hexagonal La₂O₃ in No. 164, V_La, charge -2, spin 1/2, about Cs symmetry, nucleus: La with 7 O at 2.30 to 2.96 Å, 2.86 Å from the atom with the most spin, mean of 2 alike | HSE (remark: this charge is never the stable one; the state is in doubt) | Voronoi spin population of the atom: -0.008 electrons | s-orbital spin population in the atom's PAW sphere: -0.001 electrons | net p-electron spin within the atom's projector augmented-wave sphere: -0.002 electrons | integrated d spin density inside the atomic PAW sphere: -0.004 electrons | f-orbital spin population in the atom's PAW sphere: -0.001 electrons
polar orthorhombic (Pca21) ZrO2 with Gd on 6.25% of the cation sites and compensating vacancies on 1.56% of the O sites, stress-free, one quasi-random Zr30Gd2O63 cell, single domain, axis 1 the long one and 3 along the polarization as counted from fluorite | r²SCAN (remark: not checked against measurements) | elastic stiffness C11: 338 GPa | elastic stiffness C22: 376 GPa | elastic stiffness C33: 382 GPa | elastic stiffness C23: 131 GPa | elastic stiffness C13: 109 GPa | elastic stiffness C12: 137 GPa